HSE06@PBE gives orthorhombic AlGaB2N4 [Amm2] ([001] axis strained uniaxially by -2%) a theoretical electronic band gap of 4.4 eV.
DFT-LDA gives orthorhombic VPtNi [Pmmm] a density of states within about 0.2 eV of the Fermi energy of 0.808 states/eV per atom.
HSE06@PBE gives rhombohedral Na2Li2OSe [R3m] (at p = 3 GPa) a theoretical Eg^dir of 2.763 eV.
AM05 gives Mg2AlTaO6 [Fm-3m] (remark: without LO-TO splitting) an ω_max(Γ) of 958 1/cm.
GGA-PBEsol gives monoclinic Pt3NiGe2Si2 [Pm] (+3% equibiaxial strain in (001)) a lattice parameter a of 5.745 Å, a b of 3.670 Å, a c-axis length of 5.769 Å, a crystallographic density Dx of 11.54 g cm⁻³, a mean nearest-neighbour distance of 2.415 Å and a shortest center-to-vertex distance in the Pt coordination polyhedron of 2.438 Å.
PBE+U predicts that monoclinic Na3MnCPO7 [P21/m] ([001] axis strained uniaxially by -2%) has a largest local spin magnetic moment μ_spin of 4.633 μ_B.
rVV10 gives orthorhombic Ga2AlB2N5 [Imm2] (-3.6% equibiaxial strain in (001)) a V/N of 9 Å³ per atom.
rev-vdW-DF2 gives Ta3Nb3C2S4 [P-3m1] a density of states within about 0.4 eV of the Fermi energy of 0.688 states/eV per atom.